DFT results

InTe, nanosheet by r2SCAN+D4+SOC -> wavenumber of the lowest-lying optical phonon at the Brillouin zone centre (negative if imaginary) 32.50 1/cm